Computed values

Calculations on ZrNb4VN6 (R3) with DFT-HSE06 yield a computed bandgap of 0.00 eV.

Calculations on δ-Pd2Al3 (under 4.5 GPa) with TM yield an average volume per atom of 15.3 A^3/atom.

Calculations on Ta2AgGa5 (P4/mmm) with SevenNet-0 (machine-learned potential) (remark: without LO-TO splitting) yield a highest-frequency Γ mode without LO–TO splitting of 183 1/cm.

With r2SCAN+D3(BJ), we obtain for WSTe (P-3m1) (biaxially strained by +0.8% in the (0001) plane) a strain perpendicular to the (0001) plane of -0.334 %.